Calculated properties

Neutral Vac_Ge (3-fold site) in monoclinic GeSe [Cm] (30-atom cell, Ge-rich) was studied in SevenNet-0 (machine-learned potential), where its defect formation energy equals 0.17 eV.
Within HISS, the (001) surface of Ba2CuP2O8 [C2/m] (13.2 Å film) (remark: not the ground state) is found to have a calculated band gap of 4.72 eV.
tetragonal WPd4(001) surface [I4/m] (9.6 Å film) was studied in PBEsol, where its surface energy equals 2.46 J/m².
A nanosheet of Mo3S5Te was studied in r²SCAN+D3(BJ) (remark: doubtful), where its ionization potential equals 5.42 eV.